When the (101) facet of K₂MnV₂O₇ in C2/c, no. 15 is calculated with r2SCAN+rVV10, the surface energy γ is 0.65 J/m^2.
When GaAl₃Se₆ in P6, no. 168 is calculated with DFT-r2SCAN, the rigidity modulus is 6 GPa and the modulus of elasticity is 15 GPa.
We ran DFT-r2SCAN on GaAl(BO3)2 in R-3 (temperature: 300, grain: 20) and found that its phonon thermal conductivity along the c axis at 300 K from r2SCAN Boltzmann transport calculations is 19.61 W/mK.
When CdAl₂SiN₄ in Pnma, no. 62 is calculated with r2SCAN+rVV10, the rigidity modulus is 106 GPa and the modulus of elasticity is 269 GPa.
When Zn₂Mo₃O₈ in P6₃mc, no. 186 (temperature: 900, bands: hse06, carriers: electrons, doping: 19) is calculated with phonons at Γ and the response to a field (r2SCAN), the static relative permittivity supplied to AMSET is 13.6 and the ħω_po is 60 meV.
We ran DFT-HSE06 on K₃Na₃Sc₂In₄O₁₂ in C2/m, no. 12 and found that its computed Eg is 4.19 eV.
When the (0001) facet of Sc₆Sn₂O in P3̄m1, no. 164 is calculated with DFT-r2SCAN, the surface energy γ is 1.11 J/m^2.
When the (100) surface of CsRbCdSnTe4 in P-42c is calculated with r2SCAN+rVV10, the surface energy γ is 0.29 J/m^2.
We ran Kwant, on bands from HSE06 with spin-orbit coupling on ZnGa₄As₄S in Imm2, no. 44 (donors: 5, acceptors: 5, bias: 0.3) and found that its tunnel current density J_tun at a reverse voltage of 0.3 V is 4.6 log₁₀ of A/cm², its tunnelling resistance at zero bias is -4.6 log₁₀ of Ω cm² and its tunnel diode peak current density JP is 3.1 log₁₀ of A/cm².
We ran DFT-r2SCAN on NaCuMgSiS₄ in Pc, no. 7 and found that its static relative permittivity is 7.0.
When Au₁₀Ga₂Al₃₃N₃₅ in P3m1, no. 156 is calculated with DFT-r2SCAN, the mass per unit volume is 6.33 g/cm3, the energy relative to competing phases is 58 meV per atom, the cohesive energy is 5.40 eV atom⁻¹ and the density of states at the Fermi energy is 0.05 per eV per atom.
When In₂PS in P6̄m2, no. 187 is calculated with DFT-r2SCAN, the rigidity modulus is 25 GPa and the modulus of elasticity is 68 GPa.
When BiSbAsTe₃SI in R3m, no. 160 is calculated with rev-vdW-DF2, the atomic volume is 31.4 Å³/atom.
We ran DFT-r2SCAN on MgAl2O4 spinel in Fd-3m and found that its ΔHf is -3.25 eV atom⁻¹. Experiment gives it a formation enthalpy of -2299.1 kJ/mol (298.15 K, oxide melt solution calorimetry).
When Ti2Ni in Fd-3m is calculated with DFT-r2SCAN, the bulk modulus B is 151 GPa.
We ran r2SCAN's bands fitted to HSE06's (with spin-orbit coupling) on Se₅S in C2, no. 5 (temperature: 600, bands: hse06, carriers: holes, doping: 19) and found that its Eg used (HSE06+SOC) is 2.07 eV.
We ran DFT-r2SCAN on TaB in Cmcm and found that its net magnetic moment μ is 0.00 μB per atom.
When Lu2ScAlB2TeO12 in R3 (temperature: 300) is calculated with Boltzmann equation in PET-MAD, on a structure that the potential relaxed and DFT didn't, the MLIP-BTE ⟨κ_lat⟩ at 300 K is 7.11 W/mK, the κph at 300 K along the most thermally conductive direction, from the BTE using a machine learning potential (MLP) is 7.77 W/mK, the min. principal κL (300 K, BTE, MLIP) is 5.78 W/mK, the max-to-min anisotropy ratio of the phonon thermal conductivity at 300 K from BTE calculations with a machine-learned force field is 1.34, the MLIP-BTE average κ_lat at 300 K with no isotope scattering is 7.16 W/mK and the phonon ⟨Γ/ω⟩ at 300 K (MLIP, BTE) is 1.29 %.
We ran PBEsol, with independent particles on PtGeTe in Pca21 (gap: HSE06, wavelength: 365, period: 100, width: 30, height: 150) and found that its film refractive index at 365 nm is 2.77 and its film extinction coefficient at 365 nm is 3.66.
We ran r2SCAN+rVV10 on Sb₄SeS₅ in Pmn2₁, no. 31 and found that its rigidity modulus is 17 GPa and its modulus of elasticity is 42 GPa.
When Mg₃TiO₄ in Pm3̄m, no. 221 is calculated with DFT-r2SCAN, the bulk modulus B is 170 GPa.
We ran r2SCAN+rVV10 on the (110) facet of MgSnAsP in I2₁2₁2₁, no. 24 and found that its surface energy γ is 0.84 J/m^2.
When Zr3WS8 in P312 (carriers: holes) is calculated with DFT-HSE06 (remark: or more), the HSE06-calculated hole mass mh along the highest-mass direction is 50 m_e.
When Sn₁₁GeSe₂₄ in P3̄m1, no. 164 is calculated with DFT-r2SCAN, the bulk modulus B is 38 GPa.